formula  system  functional  remark  result
reactant complex (RC) of the protolysis SiHCl3(g) + (CH3)2NNH2(g) → SiHCl2NHN(CH3)2(g) + HCl(g)  in the singlet electronic state  ωB97X-D3(BJ)  -  scissile Si–Cl bond distance 2.06 Å; Mayer bond order for the silicon–chlorine bond that undergoes cleavage in the reaction 1.08; scissile H–N bond distance 1.01 Å; Mayer bond order for the hydrogen–nitrogen bond that undergoes cleavage in the reaction 0.98; separation of the silicon and nitrogen atoms between which the reaction forms a bond 2.36 Å; Si–N Mayer BO (bond made in the reaction) 0.34
gaseous SiCl2(NH2)2⁻  doublet, anion of: diaminodichlorosilane  ωB97X-D3(BJ)  the ion is at best metastable  r(Si-Cl) (center to ligand) 2.321 Å; r(Si-N) (center to ligand) 1.747 Å; Cl–Si–Cl valence angle 170 degrees; angle between the Si–Cl and Si–N bonds 93 degrees; N–Si–N valence angle 116 degrees
gas-phase ligand-exchange TS for RhCl(PF3)2 + Si2H6 → RhH(PF3)2 + SiH3SiH2Cl  along the singlet reaction coordinate  ωB97X-D3(BJ)  -  d(Si–Cl) of the forming bond 2.29 Å; Mayer's bond order for the nascent silicon-chlorine bond 0.67
the transition state of the gas-phase ligand exchange ZrCl4 + SiH3N(CH3)2 → Zr(N(CH3)2)Cl3 + SiH3Cl  singlet path  ωB97X-D3(BJ)  -  d(Si–Cl) of the forming bond 2.16 Å; Mayer's bond order for the nascent silicon-chlorine bond 0.84